Calculated properties

PET-OMat-S (machine-learned potential) gives TiTa2Mo5 in I4/mmm, #139 a formation energy of -0.13 eV/atom.
r2SCAN gives NaAlSi in P-6m2, #187 a formation energy of -0.03 eV/atom.
r2SCAN predicts that ZrSi3CGe3 in Pmm2, #25 has a formation energy of 0.04 eV/atom.
SCAN predicts that Mo2InC in P-6m2, #187 has a formation energy of 0.12 eV/atom.